Computed values

Compound & Symmetry & Case & Theory & Remark & Result \\
\hline
V$_{4}$Rh & C2/m & (001) facet, 15.7 Å thick film & hybrid DFT (HSE06) & - & electronic DOS in a window of about ±0.2 eV centered on the Fermi energy 0.674 states/eV per atom \\
Sc4AgZn & P4/mmm & (101) surface, 9.4 Å film & r2SCAN+SOC & - & work function φ 3.09 eV \\
Sc3HfAl8 & R3m & Y substituting for Sc (next to 12 Al, 1 Hf and 3 Sc), 1 in 12 & WC & - & electronic DOS in a window of about ±0.4 eV centered on the Fermi energy 0.498 states/eV per atom \\
VMn2As & Fm-3m & (110) surface, 4.0 Å film & PET-OMat-S (machine-learned potential) & - & specific surface energy 1.49 J/m^2 \\
ordered CdS$_{0.75}$Te$_{0.25}$ & Cm & - & DFT (r2SCAN) & - & cell volume per atom 27.7 Å³/atom \\
Ba$_{2}$SrMg & P4mm & (110) facet, 9.0 Å thick film & DFT (PBEsol) & - & work function φ 2.52 eV \\
hP12-WB$_{2}$ & - & Se$_{B}$ defect (site 3 of 3), site fraction 1/32 & DFT (LDA) & - & electronic DOS in a window of about ±0.4 eV centered on the Fermi energy 0.274 states/eV per atom \\
NbRu2Pt & P4/mmm & - & hybrid DFT (HSE06) & - & electronic DOS in a window of about ±0.4 eV centered on the Fermi energy 0.504 states/eV per atom \\
ZnGaBi & F$\bar{4}$3m & (110) facet, 4.6 Å thick film & rev-vdW-DF2 & - & theoretical VBM–CBM gap 0.00 eV \\
delafossite CuAlO$_{2}$ & R$\bar{3}$m & Fe$_{Al}$ defect, site fraction 1/16 & DD-r2SCANH & - & theoretical energy gap between occupied and unoccupied states 2.726 eV; total spin moment per cell 5 μB; max. atomic spin moment m$_{s}$ 4.170 μB \\
La$_{6}$In$_{2}$Sb & - & (10$\bar{1}$0) slab, slab thickness of about 8 Å, indexed in the ordered cell, In atoms nearest the surface replaced with Zn & vdW-DF3-opt2 & - & work function φ 3.15 eV \\
RuPdAs & F$\bar{4}$3m & (110) facet, 12.1 Å thick film & hybrid DFT (HSE06) & - & theoretical VBM–CBM gap 0.00 eV \\
HfCo4As2 & P42/mnm & (100) surface, 10.4 Å film & HISS & - & total magnetic moment per atom 1.05 μ_B/atom \\
ZrNiSi & P4/nmm & (001) facet, 6.3 Å thick film & r2SCAN+rVV10 & - & specific surface energy 2.03 J/m^2 \\
CdGaNO & Pca21 & Pb substituting for Ga, 1 in 8 & OFR2 & doubtful: it includes the strain energy of another functional's geometry & substitution energy 3.06 eV \\
Au8Ga2Sb & P-1 & neutral Ga-on-Au antisite (11-fold site), 33-atom cell & DFT (PBEsol) & - & electronic DOS in a window of about ±0.4 eV centered on the Fermi energy 0.296 states/eV per atom \\